Relaxed structures from a DFT study of interstitial H near the interface of SiO2 on Si(001)

They can include metastable forms and reference structures, such as a clean host or a free molecule. Learned potentials proposed many of the starting structures, and made any amorphous part.

A periodic cell (H13O172Si332, net moment 1 μB), relaxed in HSE06:
517
Lattice="12.1738 12.1738 0 -12.1738 12.1738 0 -0.3008 0.1299 29.8115" pbc="T T T"
O 0.971 8.327 0.038
O 0.969 20.506 0.033
O 5.985 6.085 0.131
Si 9.369 11.262 0.137
O 5.981 18.258 0.133
Si -2.802 11.256 0.15
O -8.35 13.55 0.251
O 3.823 13.552 0.258
Si 2.467 8.946 0.426
Si 2.463 21.132 0.42
O -1.742 10.105 0.524
O -1.747 22.282 0.511
Si 4.497 5.559 0.645
Si -9.902 13.097 0.568
Si 2.273 13.093 0.582
Si 4.491 17.736 0.65
Si -4.706 6.624 0.7
Si -0.443 7.681 0.662
Si -5.045 10.571 0.662
Si 7.127 10.574 0.655
Si -6.87 14.089 0.718
Si 5.304 14.093 0.72
Si -4.702 18.802 0.694
Si -0.446 19.859 0.654
Si -0.265 3.913 0.767
Si -0.264 16.085 0.767
Si -2.61 3.293 0.93
Si -2.608 15.467 0.929
O -2.298 12.493 1.041
O 9.873 12.495 1.034
Si -9.847 10.984 1.705
Si 2.331 10.977 1.709
Si 3.523 7.337 1.84
Si 3.521 19.521 1.836
Si -1.262 21.613 1.946
Si 1.121 2.436 1.971
Si -0.07 5.874 2.012
Si -4.964 8.595 1.959
Si 7.209 8.597 1.954
Si -1.258 9.433 1.957
Si -6.054 12.254 1.953
Si 6.12 12.255 1.95
Si 1.12 14.611 1.977
Si -0.071 18.051 2.005
Si -3.757 4.975 2.065
Si -7.346 15.913 2.075
Si 4.826 15.917 2.078
Si -3.755 17.151 2.06
Si -2.511 13.577 2.248
Si 9.662 13.576 2.245
Si 0.523 10.419 3.19
Si -7.998 11.565 3.165
Si 4.179 11.562 3.166
Si 0.517 22.598 3.182
Si 2.925 3.149 3.326
Si 1.77 6.645 3.279
Si -6.849 8.017 3.255
Si 5.327 8.013 3.253
Si 2.924 15.324 3.328
Si 1.767 18.824 3.272
Si -1.925 5.565 3.41
Si -3.131 9.099 3.357
Si 9.042 9.1 3.351
Si -5.531 16.464 3.422
Si 6.641 16.465 3.428
Si -1.923 17.739 3.407
Si -0.588 1.788 3.466
Si -4.368 12.869 3.459
Si 7.806 12.868 3.458
Si -0.588 13.962 3.471
Si 1.129 8.552 4.561
Si -7.424 9.81 4.643
Si 4.752 9.806 4.642
Si -8.628 13.403 4.572
Si 3.545 13.401 4.57
Si 1.122 20.731 4.552
Si -1.299 3.685 4.705
Si 2.366 4.921 4.736
Si -6.186 6.187 4.653
Si 5.99 6.183 4.65
Si -3.733 10.969 4.689
Si 8.44 10.966 4.687
Si -0.048 12.114 4.74
Si -1.297 15.861 4.707
Si 2.363 17.1 4.731
Si -0.051 24.289 4.738
Si -2.523 7.351 4.782
Si -4.971 14.666 4.804
Si 7.2 14.663 4.803
Si -2.523 19.525 4.777
Si 4.201 5.536 6.048
Si -0.651 7.981 6.032
Si 2.931 9.162 5.986
Si -5.584 10.378 6.023
Si 6.59 10.372 6.022
Si -10.396 12.794 6.025
Si 1.78 12.794 6.026
Si -6.846 14.018 6.03
Si 5.324 14.014 6.028
Si 4.195 17.715 6.046
Si -0.652 20.156 6.029
Si 2.92 21.343 5.977
Si -3.113 3.082 6.087
Si 0.518 4.314 6.055
Si -4.381 6.745 6.07
Si -1.915 11.567 6.06
Si 10.258 11.565 6.058
Si -3.11 15.258 6.09
Si 0.519 16.491 6.056
Si -4.379 18.913 6.066
Si 1.136 2.464 7.373
Si -3.754 4.912 7.418
Si -0.079 6.143 7.397
Si 3.564 7.359 7.385
Si -4.979 8.57 7.416
Si 7.196 8.56 7.412
Si -1.299 9.766 7.425
Si -9.823 10.978 7.384
Si 2.355 10.976 7.384
Si -6.195 12.206 7.385
Si 5.975 12.199 7.382
Si -2.509 13.415 7.406
Si 9.662 13.412 7.402
Si 1.138 14.639 7.372
Si -7.402 15.859 7.388
Si 4.764 15.858 7.381
Si -3.749 17.087 7.422
Si -0.079 18.321 7.396
Si 3.548 19.542 7.374
Si -1.3 21.939 7.426
Si -0.689 1.869 8.744
Si 2.949 3.089 8.741
Si -1.914 5.534 8.749
Si 1.747 6.734 8.748
Si -8.013 11.59 8.75
Si -4.359 12.825 8.736
Si 7.81 12.82 8.728
Si -0.684 14.046 8.746
Si 2.948 15.263 8.743
Si 5.382 7.945 8.773
Si -6.813 7.961 8.755
Si -3.138 9.157 8.771
Si 0.526 10.409 8.757
Si 4.164 11.58 8.755
Si -5.579 16.456 8.762
Si 6.583 16.457 8.751
Si -1.908 17.709 8.754
Si 1.742 18.914 8.752
Si -3.141 21.318 8.766
Si 0.523 22.584 8.761
Si -0.086 0.069 10.118
Si -1.29 3.704 10.101
Si 2.364 4.907 10.109
Si -2.554 7.317 10.13
Si 1.116 8.56 10.082
Si -7.406 9.784 10.114
Si 4.772 9.769 10.121
Si -3.748 11.009 10.096
Si 8.416 10.996 10.08
Si -0.081 12.24 10.114
Si -8.624 13.433 10.094
Si 3.552 13.43 10.091
Si -4.949 14.644 10.116
Si 7.214 14.641 10.1
Si -1.281 15.881 10.108
Si 2.356 17.083 10.111
Si -6.193 18.276 10.133
Si 5.944 18.286 10.1
Si -2.542 19.491 10.139
Si 1.112 20.739 10.093
Si -3.136 3.115 11.444
Si -0.702 7.939 11.439
Si 2.933 9.136 11.444
Si -1.923 11.639 11.447
Si 10.234 11.623 11.428
Si -6.794 14.036 11.446
Si 5.38 14.032 11.443
Si 2.931 21.334 11.443
Si 0.557 4.284 11.464
Si 4.16 5.504 11.515
Si -4.415 6.708 11.459
Si -5.578 10.416 11.451
Si 6.599 10.408 11.454
Si 1.736 12.848 11.479
Si -10.441 12.857 11.485
Si -3.116 15.289 11.46
Si 0.558 16.465 11.479
Si 4.148 17.686 11.513
Si -4.365 18.86 11.506
Si -0.703 20.119 11.461
Si -1.352 9.774 12.748
Si -3.803 4.893 12.848
Si -0.04 6.116 12.787
Si -5.019 8.565 12.768
Si 7.179 8.562 12.774
Si -9.858 10.985 12.77
Si 2.32 10.969 12.755
Si -6.181 12.241 12.82
Si 5.985 12.234 12.821
Si -2.497 13.484 12.812
Si 9.642 13.464 12.776
Si -7.38 15.828 12.848
Si 4.785 15.827 12.838
Si -0.038 18.298 12.812
Si 3.511 19.54 12.846
Si -1.349 21.964 12.767
Si 1.176 2.506 12.899
Si 3.511 7.341 12.857
Si 1.174 14.667 12.893
Si -3.731 17.045 12.912
Si -0.725 1.888 14.15
Si -1.906 5.579 14.06
Si 5.364 7.989 14.146
Si -3.205 9.209 14.082
Si 8.979 9.215 14.107
Si 0.487 10.332 14.071
Si -8.038 11.577 14.117
Si 4.127 11.559 14.114
Si -4.344 12.938 14.15
Si 0.485 22.538 14.103
Si -6.831 8.006 14.158
Si 7.811 12.941 14.156
Si -0.688 14.079 14.212
Si -1.822 17.696 14.178
Si 1.717 6.683 14.263
Si -9.127 15.213 14.301
Si 3.037 15.202 14.284
Si -5.598 16.404 14.271
Si 6.55 16.417 14.267
Si 1.726 18.906 14.259
Si -1.589 3.694 15.349
Si -2.491 7.411 15.389
Si -3.802 11.07 15.402
Si 8.363 11.084 15.423
Si -0.118 12.145 15.415
Si -2.446 19.597 15.415
Si -0.117 24.369 15.437
Si -6.226 6.188 15.474
Si 1.051 8.553 15.53
Si -7.429 9.815 15.543
Si 4.765 9.791 15.527
Si -6.165 18.36 15.462
Si 2.542 4.918 15.643
Si -8.566 13.295 15.617
Si 3.563 13.273 15.61
Si -1.251 15.899 15.63
Si 2.495 17.09 15.595
Si 1.054 20.766 15.578
Si -5.018 14.577 15.743
Si 7.083 14.569 15.746
Si -4.258 6.611 16.628
Si -4.213 18.788 16.633
Si -5.726 10.929 16.73
Si -1.901 11.398 16.714
Si 10.265 11.446 16.727
H 0.113 3.127 16.767
Si -0.926 8.426 16.826
Si 2.829 9.354 16.802
Si 6.431 10.934 16.753
Si 1.76 12.27 16.792
Si -10.397 12.372 16.804
Si -3.378 3.577 16.855
Si -9.362 9.44 16.858
Si -3.284 15.749 16.879
Si 0.683 16.506 16.922
Si -0.929 20.647 16.88
Si 4.371 5.6 17.002
Si -6.613 13.202 16.985
Si 5.493 13.201 16.988
Si 4.285 17.791 17.012
O -3.932 5.091 17.133
O -3.868 17.263 17.114
O -1.447 9.911 17.227
Si 1.05 4.182 17.257
O 2.315 10.818 17.306
O -1.45 22.139 17.251
O -9.878 10.914 17.365
O 0.245 5.526 17.645
O 0.408 17.957 17.605
H -7.329 16.543 17.702
H 4.773 16.574 17.725
O -4.328 7.655 17.875
H -2.149 12.264 17.896
H 10.008 12.317 17.904
O -4.333 19.82 17.889
O 3.081 8.412 18.132
O -5.275 10.177 18.128
O 6.885 10.175 18.149
O -10.881 13.191 18.125
O 1.264 12.941 18.189
O 1.051 15.52 18.169
O 3.081 20.668 18.185
O -0.795 7.759 18.303
O -2.92 3.124 18.359
O -2.962 15.288 18.416
O -0.856 20.006 18.379
O 1.679 3.579 18.636
Si 4.17 7.313 18.643
Si 4.146 19.524 18.656
Si -0.523 6.277 18.846
Si -5.136 8.706 18.785
Si 7.036 8.7 18.799
Si -0.462 18.52 18.841
O -6.622 8.102 18.948
O 5.545 8.106 18.966
Si 1.592 14.268 19.029
O -1.774 17.611 19.004
O -1.917 5.525 19.105
Si 1.787 2.079 19.233
Si 4.59 13.488 19.207
O 3.201 14.364 19.222
Si -7.371 13.335 19.27
O -8.824 14.025 19.517
Si -2.508 4.107 19.588
Si -2.499 16.302 19.6
O 4.277 12.01 19.831
O -7.523 11.824 19.883
O 3.739 6.719 20.115
O 3.754 18.918 20.137
O 0.391 6.317 20.155
O 7.85 8.841 20.183
O -4.326 8.85 20.169
O -6.343 14.191 20.176
O 5.628 14.254 20.187
O 0.425 18.533 20.169
O -1.331 3.357 20.371
O 0.808 14.156 20.438
O -3.751 16.821 20.449
O 0.838 1.885 20.528
O -3.777 4.458 20.492
H -9.88 11.051 20.489
O -1.431 15.519 20.481
H 2.104 10.981 20.641
O 6.093 17.84 20.77
O -6.071 17.933 20.799
H 2.407 7.934 21.046
O -3.476 11.172 21.115
Si -8.558 11.314 21.055
Si 3.435 11.378 21.091
O 10.585 13.038 21.15
O 7.989 13.615 21.109
H 2.43 20.152 21.128
Si -0.616 2.167 21.173
O 8.73 11.134 21.168
O -1.504 12.985 21.193
O -4.029 13.717 21.209
Si -0.609 14.345 21.187
Si 4.715 6.354 21.378
Si 4.74 18.494 21.374
Si -4.917 4.848 21.537
Si -4.047 9.712 21.507
Si 8.121 9.685 21.534
Si 6.53 14.157 21.523
Si -4.886 17.118 21.53
Si 0.534 6.945 21.631
Si -5.519 14.205 21.562
O 1.7 8.055 21.684
O -7.987 9.965 21.73
O 4.203 10.1 21.714
Si -2.992 12.587 21.704
Si 9.114 12.605 21.68
Si 0.543 19.138 21.657
O 1.712 20.239 21.759
O -0.849 19.839 22.049
O -0.851 7.644 22.052
O 6.668 15.642 22.145
O -5.452 15.72 22.111
O -7.038 7.621 22.237
O 5.029 7.691 22.215
O -8.674 12.456 22.198
O 3.32 12.507 22.248
O 4.025 5.209 22.28
O -5.443 9.795 22.303
O 6.716 9.79 22.306
O 4.018 17.372 22.281
O -2.955 9.055 22.473
O -2.995 21.17 22.517
O 0.811 5.695 22.617
Si -6.901 9.184 22.617
Si 5.23 9.245 22.604
O 5.839 13.2 22.639
O 0.786 17.87 22.63
O -0.422 2.671 22.694
O -6.22 13.277 22.699
O -0.365 14.837 22.706
O -4.414 5.776 22.763
O -4.378 18.011 22.781
O -8.247 14.83 23.15
O -2.2 4.582 23.21
Si -1.791 8.238 23.204
Si -7.763 13.296 23.222
Si 4.326 13.287 23.235
O 3.902 14.837 23.192
O -2.196 16.733 23.205
Si -1.783 20.402 23.222
O -3.083 12.595 23.318
O 9.046 12.715 23.293
Si -8.277 16.383 23.545
Si 3.886 16.393 23.563
Si -1.165 3.523 23.846
Si -1.154 15.677 23.839
Si -3.233 5.643 23.858
Si -3.2 17.811 23.871
Si 1.108 5.306 24.145
O -2.482 7.051 24.067
O -2.411 19.194 24.106
O 2.473 4.477 24.239
O -0.903 9.137 24.222
O -7.139 9.382 24.211
O 5.003 9.411 24.206
Si 1.087 17.484 24.159
O -0.901 21.325 24.222
O 2.466 16.681 24.257
O -0.82 12.409 24.494
O 11.319 12.428 24.477
Si -2.278 13.08 24.62
Si 9.87 13.121 24.611
O -7.121 16.683 24.644
O -0.066 4.334 24.706
O -7.9 12.635 24.702
O 4.258 12.622 24.716
O -2.055 14.673 24.723
O -0.076 16.498 24.719
O 5.047 16.693 24.655
O -2.052 2.534 24.759
O 1.2 6.654 25.013
O -10.455 12.006 24.965
O 1.73 11.965 25.012
O 1.162 18.835 25.023
O 4.82 7.041 25.149
O 4.8 19.215 25.189
O -3.775 5.12 25.278
O -3.755 17.274 25.281
Si -6.723 8.486 25.495
Si 5.447 8.494 25.469
O 7.071 8.498 25.63
Si 0.254 12.128 25.647
Si -11.93 12.155 25.614
O -5.101 8.473 25.663
Si 4.956 5.593 25.841
Si -0.984 9.348 25.834
Si -9.067 12.279 25.767
Si 3.114 12.266 25.804
Si -0.983 21.544 25.832
O -3.049 12.624 25.94
O 9.092 12.635 25.918
Si 4.945 17.762 25.865
O -2.568 9.388 26.125
O -2.569 21.588 26.12
O -0.231 10.715 26.308
O -0.224 22.914 26.287
Si 1.152 7.358 26.462
O 2.275 8.52 26.514
Si 1.138 19.538 26.471
O 2.278 20.683 26.516
O 0.339 1.299 26.591
O -0.285 8.099 26.608
Si 8.088 9.268 26.637
O 0.34 13.454 26.612
O -0.287 20.301 26.622
O 3.693 5.201 26.748
Si -4.082 9.259 26.653
O -8.861 10.999 26.725
O -5.885 17.883 26.731
Si -4.414 5.071 26.754
O -4.679 10.755 26.821
O 7.485 10.76 26.823
O 3.345 10.998 26.771
O -9.245 13.559 26.751
O 2.93 13.555 26.774
Si -4.408 17.238 26.75
O 3.683 17.358 26.766
O 6.278 17.877 26.754
O -7.35 8.983 26.906
O 4.826 8.957 26.895
Si -3.862 12.095 27.208
Si 8.302 12.104 27.199
O -4.69 15.722 27.209
O 7.491 15.724 27.208
Si -8.849 9.481 27.267
Si 3.337 9.467 27.278
Si -10.596 14.089 27.478
Si 1.575 14.082 27.496
O 1.767 3.535 27.636
O 1.416 6.19 27.571
O 1.402 18.363 27.575
O 1.753 15.704 27.651
Si 2.502 4.99 27.806
O -3.451 5.894 27.769
O -4.872 13.21 27.77
O 7.293 13.215 27.772
Si 2.487 17.161 27.819
O -3.449 18.059 27.769
O -3.998 20.652 28.041
O -3.992 8.488 28.067
O -2.839 11.722 28.398
O 9.333 11.735 28.385
Si -4.872 14.685 28.425
Si 7.299 14.69 28.425
Si -3.432 7.156 28.816
Si -3.433 19.331 28.805
O -9.168 9.399 28.854
O 3.021 9.367 28.864
O -10.883 13.381 28.907
O 1.286 13.375 28.924
H -0.169 4.282 29.169
H -6.127 10.489 29.228
H 6.04 10.492 29.224
H -0.17 16.449 29.168
O 3.189 5.168 29.263
O -6.268 14.76 29.258
O 5.902 14.769 29.258
O 3.173 17.346 29.276
O -1.908 19.599 29.345
O -1.906 7.419 29.355
O -3.611 14.981 29.382
O 8.558 14.984 29.384
